DFT results

We ran r²SCAN on orthorhombic Ta₂NbTi₂C₅ in Imm2, orthorhombic and found that its mean atomic volume is 10.8 Å^3/atom. We ran SevenNet-l3i5 (machine-learned potential) on BaSrCuO3 in C2/m (C2/m order with 56% unlike pairs) and found that its mean atomic volume is 16.3 Å^3/atom.